Hf₂CoNiSi₂Ge₂ [Pm], Pm-ordered, unlike-pair fraction 50%
functional: PET-OMat-S (machine-learned potential)
ΔE relative to the Pm ordered structure (75% unlike pairs): 9.236 meV per atom